Computed values

PBE0-D3(BJ) run on gaseous ZnCl finished: molecular dipole moment = 2.68 D, E_HOMO = -6.67 eV, calculated energy difference between the LUMO and the HOMO = 3.07 eV, ZPE = 2.2 kJ mol⁻¹, S°_298 = 244 J/(mol K), harmonic wavenumber of the strongest infrared band = 376 cm⁻¹
r²SCAN run on amorphous InGaZnO4 with a low mass density of 5.53 g cm⁻³, Ga atom (bonded to 4 O; 3.22 Å from the defect) at an O vacancy holding one H (charge -1; as H on metal; the missing O was bonded to 2 In and 1 Zn; nearest metals Zn at 1.7 Å, In at 1.7 Å, In at 2.3 Å, Zn at 3.2 Å and In at 3.3 Å) (remark: not checked against measurements; a learned potential made the glass; metals trap two of the electrons, and in HSE06 such forms are almost never as stable as charge +1; without the cell's charged background, about 0.2 eV higher per unit of positive charge; with the core hole its sign may differ) finished: initial-state Ga 1s core-level shift (CLS) from the mean Ga binding energy in the defect-free film = -0.25 eV, Ga 1s binding energy shift without final-state effects, relative to the same atom in the absence of the defect = -0.01 eV
r2SCAN+rVV10 run on Ga2O3(010) (β phase, bare surface), reaction Ga(acac)* + Hacac(g) → Ga(acac)2* + H* (on O) at a top Ga atom (originally bonded to 3 O), 1.37 nm² cell (remark: not checked against measurements; a state may be metastable; crowded by its periodic images; the surface is metastable, as it has a lower form) finished: ΔE_uptake of the ligand = -2.87 eV
HSE06 run on an O vacancy in a stack of monoclinic HfO2(010) between TiN(001) electrodes with 3.7 more O per nm², 9.2 Å from the electrode's outer plane at interface 2, in the monoclinic HfO2, at a site bonded to 3 Hf, 9.4×10¹³ per cm² (remark: one site in one model; the charge is unsure; another charge is nearly as low) finished: charge state at the electrode Fermi level = 2 e
HSE06 on r2SCAN geometries run on amorphous In-Ga-Zn oxide (In:Ga:Zn = 3:1:2), O atom (bonded to 4 In at 2.14 to 2.31 Å), defect-free, quenched sample 1 (remark: such values missed their lab check; a learned potential made the glass; the sign means little, as η is near 1) finished: C_Q(¹⁷O) = 2.53 MHz
r2SCAN-D4//ωB97X-D3(BJ) run on gaseous WF4, name: tungsten tetrafluoride finished: relative electronic energy of the triplet (singlet = 0) = 0.52 eV
ωB97M-V/SMD//B3LYP-D4 run on Si-N cleavage reaction in silicon nitride wet etching by aqueous OH⁻ (model cluster Si(NHSiH3)2F-NHSiH3), 3 further explicit waters, etchant at 1 mol/L, associative path (remark: this method missed its lab check; ωB97M-V's Si-N barriers are far below those from measured etch rates) finished: gas-phase ΔEel part of the activation Gibbs energy at 25 °C = -80.5 kJ mol⁻¹, solvation contribution to the Gibbs free energy of activation (implicit solvent, 25 °C) = 59.7 kJ mol⁻¹, ZPE part of the Gibbs barrier (25 °C) = 11.7 kJ mol⁻¹, thermal enthalpy correction to ΔG‡ (excluding ZPE) at 25 °C = -3.3 kJ mol⁻¹, contribution of the entropy of activation to ΔG‡ at 25 °C (−TΔS‡) = 62.5 kJ mol⁻¹
HSE06 (partly with r2SCAN force constants) + T-matrix and Boltzmann transport run on α-Al2O3 (R-3c), manganese-for-aluminum substitution, charge +1, 3 unpaired electrons, no free-carrier scattering, 1e20 defects/cm³ (remark: the same calculation in r2SCAN missed its lab check on dopants that give free carriers; the defect's scattering is probably a little low; leaves out scattering by the defect's spin or reorientation) finished: mean defect-induced phonon scattering rate at 2 THz = 0.15 ns⁻¹, mean defect-induced phonon scattering rate at 3 THz = 0.92 ns⁻¹, mean defect-induced phonon scattering rate at 4 THz = 3.5 ns⁻¹, mean defect-induced phonon scattering rate at 6 THz = 33 ns⁻¹, mean defect-induced phonon scattering rate at 8 THz = 62 ns⁻¹, mean defect-induced phonon scattering rate at 12 THz = 69 ns⁻¹
transition-state theory on rev-vdW-DF2//r2SCAN+rVV10 (no better than guessing on published processes) run on bare TiN(100) versus amorphous Si3N4 with 4.3 NH2 and 4.3 NH per nm², initial uptake of tricarbonyl(trimethylenemethane)ruthenium after the inhibitor butyltrihydroxysilane (100 Pa; a full layer wherever it stays), precursor at 10 Pa (remark: this method missed its lab check on sticking probabilities; first steps on ideal surfaces, not a film's selectivity; one patch of a glass that a learned potential made; the slab has a lower form; this approach missed its lab check on selectivity; uptake on Si3N4 is rough; uptake on TiN(100) may be too low) finished: log₁₀ of the uptake-rate ratio of TiN(100) to Si3N4 at 150 °C = -77.9, log₁₀ of the uptake-rate ratio of TiN(100) to Si3N4 at 250 °C = -63.4, log₁₀ of the uptake-rate ratio of TiN(100) to Si3N4 at 350 °C = -53.6
scalar-relativistic r2SCAN run on neutral Mn atom interacting with a neutral Ga atom in vacuum, lowest electronic state found, spin-unrestricted finished: ⟨S^2⟩ at 1.2 Å separation = 2.08, ⟨S^2⟩ at 1.3 Å separation = 6.19, ⟨S^2⟩ at 1.4 Å separation = 6.21, ⟨S^2⟩ at 1.5 Å separation = 6.26, ⟨S^2⟩ at 1.6 Å separation = 6.35, ⟨S^2⟩ at 1.8 Å separation = 6.59
r2SCAN+rVV10 run on single Na atom on freestanding 1H-MoS2 monolayer with two adjacent S column vacancies (four S atoms missing), at the transition state for passing through finished: sheet deformation energy = 1.89 eV
HISS run on Ga dangling bond back-bonded to three N atoms near the Al2O3/Al0.25Ga0.75N(0001) interface, 0.9 Å into the Al0.25Ga0.75N from interface 1, the Ga face, (0001), of Al0.25Ga0.75N against Al2O3, total charge 0, reaction: Ga• + H2 → Ga-H + H (remark: one path at one site in one model; the end was held apart, and is no minimum; not checked against measurements) finished: barrier height for the reverse reaction = 0.12 eV, reaction energy, ΔE = 0.56 eV
PBEsol on HSE06 geometries run on α-quartz SiO2, magnesium-for-silicon substitution next to the fluorine interstitial, charge -2, spin 1/2, about C1 symmetry, nucleus: F with 1 Si at 1.77 Å and 1 Mg at 2.09 Å, part of the defect, 2.09 Å from the atom with the most spin (remark: in a test radical the isotropic part was over 25% off the all-electron value) finished: isotropic part of the fluorine-19 hyperfine coupling = 119 MHz, anisotropic hf coupling A_aniso of ¹⁹F (A∥ = A_iso + 2A_aniso) = 278 MHz
rev-vdW-DF2//r2SCAN+rVV10 run on otherwise H-covered 4H-SiC(000-1), reaction C2H2(g) → C2H2* (addition to dangling bonds; one C atom bonds to the bare site) at a bare C atom, a neighbouring C bears H, 0.98 nm² cell (remark: r2SCAN+rVV10 missed its lab check on barriers) finished: Ea from the adsorbed state = 0.17 eV, ΔETS with reactants at infinite separation as reference = -0.06 eV, activation energy for the back reaction = 1.22 eV
ωB97M-V//r2SCAN+rVV10 run on amorphous TiO2 film surface with an areal OH density of 4.1/nm², reaction O-H* + Hf(OtBu)4 → O-Hf(OtBu)3* + tBuOH (Hf(OtBu)4 = tetrakis(tert-butoxo)hafnium), 1.46 nm² cell (remark: not checked against measurements; one patch of a glass that a learned potential made; the path is probably at a poor site) finished: energy change of reaction from isolated reactants to adsorbed products = -2.19 eV, reaction energy between isolated reactants and isolated products = -1.42 eV, ΔE, separated reactants → separated products, annealed surface = -1.54 eV, by-product desorption energy = 0.78 eV
r2SCAN + Boltzmann transport run on Ru-terminated RuSi(100) surface, CsCl structure type, atomically flat and clean, primitive surface cell (remark: this method missed its lab check on pure metals) finished: diffuse scattering fraction 1 - p (0 for specular scattering) = 0.163, excess resistivity × film thickness per surface, thick-film limit = 5.40 μΩ cm nm, diffuse scattering fraction 1 - p before relaxation (0 for specular scattering) = 0.069, resistivity size-effect coefficient per surface, Δρ × t, thick-film limit, diffuse limit (p = 0) = 33.11 μΩ cm nm
transition-state theory on r2SCAN+rVV10 run on organosilicate glass (SiCOH) with one methyl group to each Si (modelled as Si22C22O33H66), reaction Si-CH3 + HF → Si-F + CH4 of one molecule with one Si-CH3 bond, at one 1.84 Å bond picked as typical, with the attacked Si bonded to 3 O and 1 C, and the leaving C to 3 H and 1 Si at angles of 110°, 111° and 112° to the bond (remark: not checked against measurements; the glass is a bond-switching model; may be several orders of magnitude too high; no tunnelling or back reaction) finished: common logarithm of the rate constant in s⁻¹ at T = 25 °C, given a molecule neighboring the bond = -18.6, reaction rate per bond at 25 °C in equilibrium with a gas reservoir at 1 bar (log10 of the value in s⁻¹) = -18.7
rev-vdW-DF2 run on reaction WCp2* → W(cyclo[CCHCHCHCH])(Cp)* + H* on W(110) (remark: this method missed its lab check) finished: Ea from the adsorbed reactant = 0.35 eV
harmonic transition-state theory on r2SCAN+rVV10//rev-vdW-DF2 run on surface reaction CH3NH2(a) → CH3NH(a) + H(a) on the Si termination of TiSi(210) (unit cell axes b < c < a) (remark: the same calculation in rev-vdW-DF2 missed its lab check on barriers) finished: log10 of the forward rate constant in s⁻¹ at 200 °C = 1.3, log10 of the forward rate constant in s⁻¹ at 300 °C = 3.3, log10 of the forward rate constant in s⁻¹ at 400 °C = 4.8, log10 of the reverse rate coefficient in s⁻¹ per surface site at 300 °C, for unit coverages of the reacting species = 5.4, log10 of the probability of reaction per surface impingement from the gas at 300 °C = -1.0
GGA-PBEsol run on CsCl-type RuAl, zirconium-for-aluminum substitution (remark: not checked against measurements) finished: change in defect formation energy at -1.5% volumetric strain under hydrostatic deformation = 166 meV, change in defect formation energy at +1.5% volumetric strain under hydrostatic deformation = -159 meV, ΔEf at -2% biaxial strain in the (001) plane = 255 meV, ΔEf at +2% biaxial strain in the (001) plane = -200 meV, ΔEf at -1% strain under uniaxial stress along [100] = 41 meV, ΔEf at +1% strain under uniaxial stress along [100] = -36 meV
r2SCAN+rVV10 run on clean Mo(110), reaction Hf(NEtMe)4 → C12H31HfN4* + H* (by C-H scission; Hf(NEtMe)4 = tetrakis(ethylmethylamido)hafnium), 1.12 nm² cell (remark: this method missed its lab check on barriers; crowded by its periodic images) finished: activation barrier relative to the adsorbed state = 0.49 eV, ΔE‡ relative to the separated reactants = -3.14 eV
optB88-vdW//rev-vdW-DF2 run on Ni(111) with adsorbed NH3 (remark: the same calculation in rev-vdW-DF2 missed its lab check) finished: surface binding energy of the adsorbate, Eb (negative if bound) = -0.99 eV
HISS run on interstitial H near the orthorhombic Hf0.5Zr0.5O2(100)/amorphous SiO2 interface, 4.0 Å into the orthorhombic Hf0.5Zr0.5O2 from interface 2, bonded to 1 O at charge +1, bonded to 2 Hf + 1 Zr at charge -1 (remark: one site in one model; a metastable level in HSE06; the H stays a proton, with its electrons on the stack's own atoms; the same calculation in HSE06 missed its lab check) finished: trap level Et(+1/0) referenced to EV of orthorhombic Hf0.5Zr0.5O2 = 5.66 eV, trap level Et(0/-1) referenced to EV of orthorhombic Hf0.5Zr0.5O2 = 3.57 eV
HISS run on monoclinic HfO2 (P21/c), B on Hf's site, net spin 1 μB at charge 0 and 0 μB at charge -1 (remark: it has rearranged away from the named sites; such values missed their lab check) finished: emission FWHM at 0 K for electron capture in charge state 0 = 0.60 eV